Computed values

Compound; System; Functional; Remark; Ionization potential [eV]
GeTe; sheet; RPBE; -; 4.28
ClINi; ultrathin sheet, +1% biaxial strain in its plane; PBEsol; doubtful; 5.94
GaTe; ultrathin sheet, on the lattice of GaSe; HSE06@PBE; -; 4.82
GaIn5Se6; ultrathin sheet; PBEsol; doubtful; 6.01
TiSnS4; sheet, on the lattice of TiSnSe4; PBE; -; 6.76
AlCl3; ultrathin sheet, -2% biaxial strain in its plane; HSE06@PBE; -; 8.75
Sb2SeTe2; ultrathin sheet; HSE06; doubtful; 5.08
S4SnZr; ultrathin sheet, +1% uniaxial strain in its plane, at right angles to a shortest lattice vector; LDA; -; 6.63
MoSe4W; ultrathin sheet, +1.5% uniaxial strain in its plane, at right angles to a shortest lattice vector; HSE06@PBE; -; 5.36
GeSe; ultrathin sheet, +1.5% biaxial strain in its plane; r2SCAN+rVV10; -; 4.89
AsSbSTe2; sheet, +1.6% biaxial strain in its plane; LDA; doubtful; 6.04
PdPtS2Se2; ultrathin sheet, +0.8% biaxial strain in its plane; PBEsol; doubtful: the cell may not be fully relaxed; 5.53
CdPb5O6; sheet, +1% uniaxial strain in its plane, at right angles to a shortest lattice vector; revPBE; -; 4.18
BiI3; ultrathin sheet; PBE; -; 6.60
WSSe; sheet, +2% biaxial strain in its plane; HSE06; doubtful: the step to a band edge, which was taken from another method's bands, may not hold here; 6.19
SnTe; sheet, -1.5% uniaxial strain in its plane, at right angles to a shortest lattice vector; PBEsol; doubtful: the k-points may have missed a band edge, or a crossing of bands; 3.92
BrNZn2; ultrathin sheet, on the lattice of Zn2NCl; WC; doubtful; 4.16
Hf2S3Se3Zr; ultrathin sheet; PBEsol; -; 5.92
ClInO; ultrathin sheet; PBEsol; -; 7.69
Al2InGaTeSe3; sheet, +1% biaxial strain in its plane; LDA; doubtful; 6.04
Ge2PtS3Se3; sheet, +1% biaxial strain in its plane; PBE; doubtful; 5.62
BiSbSeTe2; sheet, -1% biaxial strain in its plane; PBE; -; 5.15
SSeZr; ultrathin sheet; PBE; -; 5.84
Hf3SSe7Zr; ultrathin sheet; PBE; -; 5.63